Computed values

| Compound | Theory | Remark | Thermodynamic threshold (T = 0 K) [eV] |
|---|---|---|---|
| gas-phase dissociative electron attachment e⁻ + TiMeCl → TiMe⁻ + Cl | ωB97M-V//ωB97X-D3(BJ) | not checked against measurements | 4.23 |